Simulation summary

Formula; Space group; Functional; Permittivity at 633 nm (ε1); Permittivity at 633 nm (ε2)
ScHfFeRu; F-43m; r2SCAN; 5.3; 21